DFT results

formula & space group & theory & remark & magnetic moment [μ_B/atom] \\
\hline
Ca2Pd & I4/mmm & r2SCAN+rVV10 & - & 0.00 \\
Na3TeCl & Pm-3m & r2SCAN+rVV10 & - & 0.00 \\
layered antiperovskite Na4OI2 & - & rev-vdW-DF2 & - & 0.00 \\
Ni3MnO4 & Cmmm & r2SCAN+U & - & 0.00 \\
cubic vacancy-ordered double perovskite Rb2TeI6 & - & r2SCAN+rVV10 & - & 0.00 \\
LiCdO & R-3m & hybrid DFT (HSE06) & - & 0.00 \\
clinopyroxene MgGeO3 & - & DFT (r2SCAN) & - & 0.00 \\
K2Pd5Se6 & R-3m & DFT (r2SCAN) & - & 0.00 \\
layered Li2MnO3 & C2/m & r2SCAN+U & the magnetic order is undecided & 0.00 \\
NiPd2Be2 & I4/mmm & DFT (PBE) & - & 0.00 \\
Ba3WO5Cl2 & Imm2 & r2SCAN+rVV10 & - & 0.00 \\
cubic SrGeO3 & - & hybrid DFT (HSE06) & - & 0.00 \\
ThPtSi & P63/mmc & DFT (r2SCAN) & - & 0.00 \\
Pb2Ge7Te9 & P31m & r2SCAN+rVV10 & - & 0.00 \\
NaLiZnO2 & P3m1 & DFT (r2SCAN) & - & 0.00 \\
Tl2MnVI6 & R-3 & r2SCAN+U & - & 0.80 \\
SnVS2 & P63/mmc & DFT (r2SCAN) & - & 0.00 \\
Mo9Al2Si & P42/mmc & DFT (r2SCAN) & - & 0.00 \\
Li2InB2 & R-3m & r2SCAN+rVV10 & - & 0.00 \\
K2Ir4BP3 & P4mm & DFT (PBEsol) & - & 0.00 \\
GaSiTe & R-3m & r2SCAN+rVV10 & - & 0.00 \\
AlTeI & Pnnm & r2SCAN+rVV10 & - & 0.00 \\
NaScO2 & Fd-3m & r2SCAN+rVV10 & - & 0.00 \\
CaGaSiH & P3m1 & r2SCAN+rVV10 & - & 0.00 \\
Y2AsS & R-3m & DFT (r2SCAN) & - & 0.00 \\
MgBe13 & Fm-3c & DFT (r2SCAN) & - & 0.00 \\
LiAuGe & F-43m & DFT (r2SCAN) & - & 0.00 \\
BeTi3N4 & R3m & r2SCAN+rVV10 & - & 0.00 \\
Sr(PF6)Cl & Pnma & DFT (r2SCAN) & - & 0.00 \\
NaCa4Nb3S12 & P21/c & DFT (r2SCAN) & - & 0.00 \\
Tl6TeS2 & P31m & r2SCAN+rVV10 & - & 0.00 \\
BaO4H2 & Pccn & DFT (r2SCAN) & - & 0.00 \\